First-principles data

tetragonal AgInTe2 (space group I-42m), +0.5% isotropic strain within the (110) plane | GGA-PBEsol | frequency of the lowest Γ-point optical mode (negative values denote imaginary frequencies) 27.89 cm⁻¹
tetragonal Hf2Pd3Ag (space group P4mm), +1% [001] uniaxial strain | GGA-PBEsol | frequency of the lowest Γ-point optical mode (negative values denote imaginary frequencies) 79.13 cm⁻¹
trigonal CdZn2O3 (space group P3m1) | MACE-MPA-0 (machine-learned potential) | frequency of the lowest Γ-point optical mode (negative values denote imaginary frequencies) 51.42 cm⁻¹
CaF2 (space group Pnma) | DFT-LDA | frequency of the lowest Γ-point optical mode (negative values denote imaginary frequencies) 91.59 cm⁻¹